Simulation summary

compound; space group; functional; bulk modulus B [GPa]
TlCa2IrO6; C2/m, no. 12; r²SCAN; 129